Simulation summary

crystal	space group	case	theory	result
SnZrSe₃	C2/m, monoclinic	119Sn Mössbauer spectrum	r2SCAN+rVV10	Sn isomer shift relative to CaSnO₃ or SnO₂ 3.37 mm/s; Sn quadrupole splitting 1.12 mm/s; Vzz(Sn) -13.2 ×10²¹ V/m²; η of the EFG at Sn 0.36
C₁₈H₂₆N₂Se₂Sn	C2, monoclinic	119Sn Mössbauer spectrum	r2SCAN+rVV10	Sn isomer shift relative to CaSnO₃ or SnO₂ 1.88 mm/s; Sn quadrupole splitting 2.87 mm/s; Vzz(Sn) -33.6 ×10²¹ V/m²; η of the EFG at Sn 0.44
Sn₂Pt₉Pd	P4/mmm, tetragonal	119Sn Mössbauer spectrum	r2SCAN	Sn isomer shift relative to CaSnO₃ or SnO₂ 1.26 mm/s; Sn quadrupole splitting 0.08 mm/s; Vzz(Sn) -0.93 ×10²¹ V/m²; η of the EFG at Sn 0.00
Sn₂Ga₃RhSc₃	P6̄2m, hexagonal	119Sn Mössbauer spectrum	r2SCAN	Sn isomer shift relative to CaSnO₃ or SnO₂ 1.75 mm/s; Sn quadrupole splitting 1.10 mm/s; Vzz(Sn) -13.3 ×10²¹ V/m²; η of the EFG at Sn 0.00
SnCl₄	P2₁/c, monoclinic	119Sn Mössbauer spectrum	r2SCAN+rVV10	Sn isomer shift relative to CaSnO₃ or SnO₂ 0.91 mm/s; Sn quadrupole splitting -0.08 mm/s; Vzz(Sn) 0.84 ×10²¹ V/m²; η of the EFG at Sn 0.85
Ti2WSn	P4/mmm	119Sn Mössbauer spectrum	r2SCAN	Sn isomer shift relative to CaSnO₃ or SnO₂ 1.47 mm/s; Sn quadrupole splitting -0.25 mm/s; Vzz(Sn) 3.06 ×10²¹ V/m²; η of the EFG at Sn 0.00
SnAg₆Ba₁₂	Im3̄, cubic	119Sn Mössbauer spectrum	r2SCAN	Sn isomer shift relative to CaSnO₃ or SnO₂ 1.93 mm/s; Sn quadrupole splitting 0.00 mm/s
SnMgCa₂	Fm3̄m, cubic	119Sn Mössbauer spectrum	r2SCAN	Sn isomer shift relative to CaSnO₃ or SnO₂ 1.94 mm/s; Sn quadrupole splitting 0.00 mm/s
SnAlV₄	Cmmm, orthorhombic	119Sn Mössbauer spectrum	r2SCAN	Sn isomer shift relative to CaSnO₃ or SnO₂ 1.53 mm/s; Sn quadrupole splitting 0.85 mm/s; Vzz(Sn) -10.1 ×10²¹ V/m²; η of the EFG at Sn 0.26
SnPtTa₆	Pm3̄, cubic	119Sn Mössbauer spectrum	r2SCAN	Sn isomer shift relative to CaSnO₃ or SnO₂ 1.31 mm/s; Sn quadrupole splitting 0.00 mm/s
Sn₂InMgBa	I4̄m2, tetragonal	119Sn Mössbauer spectrum	r2SCAN	Sn isomer shift relative to CaSnO₃ or SnO₂ 2.21 mm/s; Sn quadrupole splitting 1.57 mm/s; Vzz(Sn) -18.1 ×10²¹ V/m²; η of the EFG at Sn 0.53
SnCa₅Se₆	C2/m, monoclinic	119Sn Mössbauer spectrum	r2SCAN+rVV10	Sn isomer shift relative to CaSnO₃ or SnO₂ 4.04 mm/s; Sn quadrupole splitting -0.03 mm/s; Vzz(Sn) 0.34 ×10²¹ V/m²; η of the EFG at Sn 0.13
LaNi2Sn2	I4/mmm	119Sn Mössbauer spectrum	r2SCAN	Sn isomer shift relative to CaSnO₃ or SnO₂ 1.73 mm/s; Sn quadrupole splitting -1.12 mm/s; Vzz(Sn) 13.6 ×10²¹ V/m²; η of the EFG at Sn 0.00
Sn₂Ni₄Y₃	C2/m, monoclinic	119Sn Mössbauer spectrum	r2SCAN	Sn isomer shift relative to CaSnO₃ or SnO₂ 1.51 mm/s; Sn quadrupole splitting -0.77 mm/s; Vzz(Sn) 9.10 ×10²¹ V/m²; η of the EFG at Sn 0.32
SnAg₂Y₂	P4/mbm, tetragonal	119Sn Mössbauer spectrum	r2SCAN	Sn isomer shift relative to CaSnO₃ or SnO₂ 1.86 mm/s; Sn quadrupole splitting -0.49 mm/s; Vzz(Sn) 5.94 ×10²¹ V/m²; η of the EFG at Sn 0.00
SnAu₄Sr₅	P4/mmm, tetragonal	119Sn Mössbauer spectrum	r2SCAN	Sn isomer shift relative to CaSnO₃ or SnO₂ 2.25 mm/s; Sn quadrupole splitting 1.57 mm/s; Vzz(Sn) -18.9 ×10²¹ V/m²; η of the EFG at Sn 0.00